Simulation summary

- sapphire (aluminium oxide), N_{i}, charge +2, spin 1/2, about C1 symmetry, nucleus: Al with 6 O at 1.84 to 2.03 Å, 2.6 Å from the atom with the most spin: PBEsol on HSE06 geometries (remark: a lower, rearranged state exists) ²⁷Al nuclear quadrupole coupling constant (NQCC) 4.69 MHz, spin density integrated over the atom's Voronoi cell 0.007 electrons
- fcc Cu(111) / one sheet of h-BN / fcc Cu(111) junction, listed from the bottom up, strained by up to 0.3%, close-packed rows parallel, the two leads twinned, taking the sheet's zigzag rows: rev-vdW-DF2 (remark: the same calculation in r2SCAN missed its lab check; an idealized interface) work of adhesion (between the h-BN and the upper Cu) 0.46 J/m²
- LiSr2Ge3 (space group Pnnm), crystal structure from r2SCAN, cell edges c, a, b in order of increasing length: HSE average Fermi velocity 6.38 ×10⁵ m/s
- the reactant complex of the gas-phase abstraction SiH4 + O → SiH3 + OH, triplet: ωB97X-D3(BJ) molar entropy at 298 K and 1 bar referenced to the isolated reactants -68.6 J/(mol K), sum of Hirshfeld charges on the atoms of the first reactant -0.05 e, net spin population (α − β) on the first reactant moiety 0.01